Calculated properties

When Bi3SbTe6 (R3m) is calculated with PBE+D3(BJ), the calculated band gap is 0.2 eV.
When hexagonal lanthanum oxide (P-3m1, trigonal) (-0.75% (10-10) biaxial strain) is calculated with HSE06@PBE, the calculated smallest direct gap is 5.821 eV. Experimentally, La2O3 (C-form, Ia-3) has an optical gap of 5.6 eV (film, onset of strong absorption, UV absorption edge).
We ran r²SCAN on CaHf2O6Pb (P4/mmm, tetragonal) (remark: without LO-TO splitting) and found that its highest zone-center phonon is 814 cm-1.
When GeO12Si2Sn3 (P2, monoclinic) (at a pressure of 2.5 GPa) is calculated with PBE, the lattice constant a is 5.848 Å, the lattice constant b is 5.149 Å, the lattice constant c is 8.372 Å, the density is 4.491 g/cm³, the mean distance to the nearest neighbour is 1.749 Å and the shortest distance from Ge to its first shell of neighbours is 1.763 Å.